DFT results

Task: estimate the r²SCAN+rVV10 result for a free-standing h-BN monolayer with one B vacancy and one Cl atom on its surface (where it lands).
Answer: size of the largest atomic moment that opposes the main one (in its PAW sphere) 0.60 μB and size of the largest atomic moment (in its PAW sphere) 0.60 μB